Calculated properties

r²SCAN run on Sc2VO4(AsO4) [I-4m2, No. 119] finished: energy above hull (E_hull) = 1 meV/atom, crystal binding energy relative to isolated atoms = 6.00 eV per atom, theoretical density = 4.09 g/cc
r²SCAN run on SrCaYRuO6 [Pc, No. 7] finished: energy above hull (E_hull) = 17 meV/atom, crystal binding energy relative to isolated atoms = 5.86 eV per atom, theoretical density = 5.20 g/cc
r²SCAN run on β-BaCu4S3 finished: energy above hull (E_hull) = 9 meV/atom, crystal binding energy relative to isolated atoms = 4.10 eV per atom, theoretical density = 5.64 g/cc
r²SCAN+rVV10 run on Sb2SeS2 [R-3m, No. 166] finished: energy above hull (E_hull) = 76 meV/atom, crystal binding energy relative to isolated atoms = 3.12 eV per atom, theoretical density = 5.07 g/cc, formation energy per atom including spin-orbit coupling = -0.222 eV per atom